When a neutral H interstitial defect in ScAl (R$\bar{3}$m, No. 166) (under +4.5% of biaxial strain in the (111) plane, 32-atom cell, Sc-rich) is calculated with PBE (remark: doubtful: it includes the strain energy of another functional's geometry), the formation enthalpy is 0.06 eV.

We ran PBE on a neutral missing Te atom (next to 4 Hg) in HgCdSTe (P$\bar{4}$m2, No. 115) (32-atom cell, from the pure elements) and found that its formation enthalpy is 0.96 eV.

We ran r2SCAN on a neutral missing As atom (site 1 of 5) in Al$_6$PAs$_5$ (Cm, No. 8) (24-atom cell, from the pure elements) (remark: doubtful: it includes the strain energy of another functional's geometry) and found that its formation enthalpy is 4.34 eV.

We ran PET-OMAD-S (machine-learned potential) on a neutral H interstitial defect in Ge$_9$Si (R3m, No. 160) (40-atom cell, Si-rich) and found that its formation enthalpy is 1.16 eV.

We ran MACE-MPA-0 (machine-learned potential) on a neutral Ga vacancy (next to 1 As and 3 Sb) in Ga3AsSb2 (Cm) (30-atom cell, from the pure elements) and found that its formation enthalpy is 1.37 eV.

We ran LDA on a neutral missing Sn atom in rutile tin dioxide (P4$_2$/mnm, No. 136) (24-atom cell, Sn-rich) (remark: doubtful: it includes the strain energy of another functional's geometry) and found that its formation enthalpy is 13.18 eV.

We ran LDA on a neutral H interstitial defect in In$_2$GaN$_3$ (P3m1, No. 156) (36-atom cell, from the pure elements) (remark: doubtful: it includes the strain energy of another functional's geometry) and found that its formation enthalpy is 0.37 eV.

When a neutral H interstitial defect in SnGe$_4$STe$_4$ (P1, No. 1) (30-atom cell, from the pure elements) is calculated with PET-MAD-S 1.6 (machine-learned potential) (remark: doubtful: it includes the strain energy of another functional's geometry), the formation enthalpy is 0.85 eV.